DFT results

compound  symmetry  system  method  result  experiment
hexagonal close-packed Pd  -  applied [1-100]–[0001] shear of +6.75%  CHGNet 0.3.0 (machine-learned potential)  lowest optical phonon at the zone centre (negative if imaginary) 62.33 cm⁻¹  -
4H-CSi  -  -  GW (G₀W₀@PBE)  calculated band gap 3.06 eV  band gap 3.2 eV (4H, 298 K)
tetragonal Fe10Ge2Tb  P4/nmm  -  GGA-PBE  lattice constant a 8.385 Å; lattice constant c 4.870 Å  -
orthorhombic MnO4Ti2  Imm2  -  LDA  density 4.870 g/cm³; mean distance to the nearest neighbour 1.962 Å; lattice constant a 5.916 Å; lattice constant b 5.916 Å; lattice constant c 8.366 Å; mean distance from the Ti site to its 6 nearest neighbours 2.019 Å  MnO4Ti2 (spinel, Fd-3m): density 4.37 g/cm³ (pycnometry)
rhombohedral AlAsBSb  R3m  -  GGA-PBEsol  mean electron mass 0.32 m_e  -
hexagonal Cl2NbP2W  P-6m2  -  rev-vdW-DF2  volume 17.8 Å³/atom  -
Janus SnSSe  P3m1  -  PBE+D3(BJ)  volume 24.0 Å³/atom  -
orthorhombic CoFeSeTe  Pmm2  under biaxial strain of -2.25% in the (001) plane  LAK  density of states within about 0.2 eV of the Fermi level 0.620 states/eV per atom; mean Fermi velocity 2.963 10⁵ m/s  -